Bi<sub>2</sub>Sb<sub>2</sub>S<sub>2</sub>TeSe<sub>3</sub> (space group Cm)
functional: HSE06+D3(BJ)
energy of mixing ΔE<sub>mix</sub> (reference states: BiSbSTe<sub>2</sub> and BiSbSSe<sub>2</sub>, both in space group C2/m): -8.422 meV atom⁻¹

BiSbSTeSe (space group Cm)
functional: r²SCANh
remark: doubtful: it includes the strain energy of another functional's geometry
energy of mixing ΔE<sub>mix</sub> (reference states: BiSbSTe<sub>2</sub> and BiSbSSe<sub>2</sub>, both in space group C2/m): 9.320 meV atom⁻¹